Within r²SCAN, FeLaGeSi (P2₁/m) is found to have a stiffness matrix element C44 of 61.9 GPa, a stiffness matrix element C55 of 54.7 GPa, a stiffness matrix element C66 of 61.1 GPa, a stiffness matrix element C15 of -11.7 GPa, a stiffness matrix element C25 of 17.4 GPa and a stiffness matrix element C35 of -16.6 GPa. Within r²SCAN+U, TiSrF₅ (C2/c) is found to have a mean Bader charge on strontium atoms of 1.75 e, a mean Bader charge on titanium atoms of 2.21 e and a mean Bader charge on fluorine atoms of -0.79 e. Within r²SCAN, ZnV₃ (Cmmm) is found to have an interband ε2 at 3 eV of 21 and an interband ε2 at 5 eV of 7.8. Sc₄SbAsTe₂ (P2/m) was studied in r²SCAN, where its resistivity × MFP, worst axis equals 27.7 ×10⁻¹⁶ Ω m².